first transition state for acid hydrolysis with H3O⁺ of the Si-O bond between Si(OH)2F and OSi(OH)3 in a SiO2 cluster model, in water, 6 further explicit waters, etchant at 1 mol/L, associative path; at this point: Si-O forms and H transfer
functional: B3LYP-D4/C-PCM
interatomic distance r(Si-O) for the bond to the departing group: 1.646 Å
magnitude of the imaginary frequency ν‡: 606 1/cm
Si-O distance (forming bond): 1.941 Å
forming bond–leaving group bond angle: 84 degrees

an extra Be atom in amorphous TiN, relaxed from the largest voids, mean over sites
functional: PBEsol on r²SCAN geometries
remark: not checked against measurements; a learned potential made the glass
solution energy relative to bulk Be: -0.48 eV

alpha-Al2O3 (R-3c), Cl on O's site next to Zr on Al's site, charge 0, spin 1, about C1 symmetry, nucleus: O with 3 Al at 1.82 to 1.95 Å and 1 Zr at 2.31 Å, 2.31 Å from the atom with the most spin
functional: DFT-HSE06
remark: the ground state is unsure
Fermi contact hyperfine coupling a_iso of ¹⁷O: -8.59 MHz
anisotropic ¹⁷O hyperfine coupling constant b (A∥ = a + 2b): -1.48 MHz
net spin within the atom's Voronoi cell: 0.040 electrons
s-projected spin magnetization within the atom's PAW sphere: 0.002 electrons
spin-up minus spin-down p occupation in the atom's PAW sphere: 0.007 electrons

zinc-blende GaAs, point defect Sb_Ga, in its lowest form at each charge
functional: DD-r²SCAN
(2+/+) level relative to the valence band maximum: 0.70 eV
d(E_T − E_V)/dp, +2/+1 level: 13 meV/GPa
pressure derivative of the (+2/+1) level depth below the conduction-band minimum: 101 meV/GPa

SiO2 on Si0.75Ge0.25(001) pseudomorphic to Si, Si dangling bond (backed by two Si and one Ge, a centre of the Pb family) with added NH2 near the interface, 0.9 Å into the Si0.75Ge0.25 from interface 1
functional: HISS
remark: one site in one model; the site was built around H, so may be tight; a lower structure may be missing; not checked against measurements
ΔE of passivation with N2 and H2 molecular references at E_F = E_midgap(Si0.75Ge0.25), negative = exothermic: -2.45 eV
passivation energy E_pass (NH3 in, 1/2 H2 out, negative = exothermic) at midgap Fermi level of Si0.75Ge0.25: -1.22 eV

m-HfO2, point defect Se_O, charge -1, spin 1/2, on the O site with 3 Hf at a mean 2.08 Å, about C1 symmetry, nucleus: Hf with 7 O at 2.05 to 2.27 Å, 3.09 Å from the atom with the most spin
functional: DD-PBE0 on HSE06 geometries
remark: hardly checked against measurements for such a metal; the orbital term is left out, and may be large; the isotropic part lacks core polarization
A_iso(¹⁷⁷Hf): -20.9 MHz
¹⁷⁷Hf dipolar HFC A_dip (A∥ = A_iso + 2A_dip): 6.12 MHz

tetragonal WSi2 (I4/mmm), point defect Os_W
functional: RPBE on r²SCAN geometries
remark: not checked against measurements; may not be converged with the cell's size
heat of solution of osmium (references: bulk Os and bulk W): 0.78 eV

(111)-oriented CdF2 surface, reaction Cd(HCOO)2* → Cd vacancy + Cd(HCOO)2(g) at a top Cd atom (originally bonded to 7 F), 1.50 nm² cell
functional: r²SCAN+rVV10
remark: not checked against measurements; a state may be metastable
energy required for desorption of the etch product: 4.48 eV